Computed values

With r²SCAN+rVV10, we obtain for single Ca atom on free-standing monolayer 1H-MoSe2 with a V_MoSe3 vacancy complex (one Mo and three neighbouring Se, cut from the upper face) (remark: not checked against measurements; the saddle is unconfirmed; leaving the opening costs more) a through-layer migration barrier for an atom landing on the upper face, relative to its landing site of 0.89 eV and a bottom-to-top penetration barrier (E_b) from the as-landed adsorbed state of 0.72 eV. With rev-vdW-DF2 on r²SCAN+rVV10 geometries, we obtain for Ca/1T-PtSe2 monolayer with one upper-face Se monovacancy (one Ca atom, no substrate) (remark: not checked against measurements) a through-layer migration barrier for an atom landing on the upper face, relative to its landing site of 1.88 eV and a bottom-to-top penetration barrier (E_b) from the as-landed adsorbed state of 1.51 eV. With RPBE on r²SCAN+rVV10 geometries, we obtain for 1H-WS2 monolayer, free-standing, with two side-by-side S vacancies in the upper S plane and one Cd atom (remark: not checked against measurements; assumes that the spin changes freely) a through-layer migration barrier for an atom landing on the upper face, relative to its landing site of 5.96 eV and a bottom-to-top penetration barrier (E_b) from the as-landed adsorbed state of 6.54 eV. Calculations on one Cr atom on free-standing pristine monolayer 1H-WSe2, at 4% biaxial tension with r²SCAN+rVV10 (remark: not checked against measurements; the top is a crossing of two electronic states) yield a penetration barrier through the sheet from the landing site of 0.87 eV and a penetration barrier through the sheet from the most stable site of 1.02 eV. Calculations on single Cs atom on free-standing monolayer 1H-WS2 with a V_WS3 vacancy complex (one W and three neighbouring S, cut from the upper face) with RPBE on r²SCAN+rVV10 geometries (remark: not checked against measurements) yield a through-layer migration barrier for an atom landing on the upper face, relative to its landing site of 5.47 eV and a bottom-to-top penetration barrier (E_b) from the as-landed adsorbed state of 5.48 eV. With r²SCAN+rVV10, we obtain for one Ga atom on free-standing monolayer InSe with one Se vacancy in the upper face (remark: not checked against measurements; a trap on the path costs more to leave) a through-layer migration barrier for an atom landing on the upper face, relative to its landing site of 1.58 eV and a bottom-to-top penetration barrier (E_b) from the as-landed adsorbed state of 1.59 eV. With rev-vdW-DF2 on r²SCAN+rVV10 geometries, we obtain for one Re atom on an unsupported 1H-MoS2 monolayer in which a single Mo is replaced with Nb (remark: not checked against measurements; a trap on the path costs more to leave; assumes that the spin changes freely) a penetration barrier through the sheet from the landing site of 1.61 eV. Calculations on one S atom on free-standing monolayer h-BN with a four-atom hole (one N and its three neighbours) with RPBE-D3(0) on r²SCAN+rVV10 geometries (remark: r2SCAN+rVV10 missed the one such barrier measured; bonds of the sheet break open; the top is no saddle, but the path's highest minimum; only between two bound sites, not for getting free; leaving the opening costs more; partly strain, at r2SCAN+rVV10's lattice constant) yield a penetration barrier through the sheet from the landing site of 0.00 eV and a barrier to pass through the sheet from its deepest site of 0.04 eV. With RPBE on r²SCAN+rVV10 geometries, we obtain for Ca/1T-TiS2 monolayer with one upper-face S monovacancy (one Ca atom, no substrate) (remark: not checked against measurements) a through-layer migration barrier for an atom landing on the upper face, relative to its landing site of 2.08 eV and a bottom-to-top penetration barrier (E_b) from the as-landed adsorbed state of 2.57 eV. Calculations on a free-standing graphene sheet with one Si atom on it and a V_6 pore (one missing hexagon) whose 6 edge atoms are replaced by O with HSE06-D3(BJ) on r²SCAN+rVV10 geometries (remark: r2SCAN+rVV10 missed the one such barrier measured; bonds of the sheet break open; assumes that the spin changes freely; partly strain, at r2SCAN+rVV10's lattice constant) yield a penetration barrier through the sheet from the landing site of 2.84 eV and a barrier to pass through the sheet from its deepest site of 2.90 eV.